Formula	Space group	Case	Theory	Remark	Formation enthalpy [eV/atom]	measured
ordered As2Se0.5S0.5	P-3m1, trigonal	-	PBE+D3(BJ)	doubtful: it relaxed to a cell whose proportions differ from the given one's by over 8%	-0.05	-
ordered Hf0.5Zr0.5O2	P-4m2, tetragonal	-	DFT-r2SCAN	doubtful: it includes the strain energy of another functional's geometry	-3.82	-
NbZrSi2O8	I-4m2, tetragonal	-	DFT-PBE	doubtful: it includes the strain energy of another functional's geometry	-2.74	-
ReMo3O12	Pm, monoclinic	-	rVV10	-	-1.99	-
GeTaVS6	-	nanosheet	MACE-MPA-0 (machine-learned potential)	-	-0.69	-
ZrNb2N3	P-3m1	-	MACE-MPA-0 (machine-learned potential)	-	-1.21	-
Sn4GeS3Te2	R3m	-	DFT-r2SCAN	-	-0.26	-
Ga2O3	R-3, rhombohedral	-	MACE-MPA-0 (machine-learned potential)	-	-1.93	Ga2O3 (C2/m): formation enthalpy = -1080 kJ/mol, or -2.24 eV/atom (298 K)
ordered Cs0.5Li0.5TaO3	P4/mmm, tetragonal	-	SevenNet-0 (machine-learned potential)	-	-2.49	-
Mo2Ru2CN3	P3m1, trigonal	-	DFT-PBEsol	doubtful: it includes the strain energy of another functional's geometry	0.13	-
AgAuCl2	R-3m, rhombohedral	-	DFT-PBE	doubtful: it includes the strain energy of another functional's geometry	-0.10	-
ZrTaSi2	Pmmm, orthorhombic	-	PET-MAD-S 1.6 (machine-learned potential)	-	-0.33	-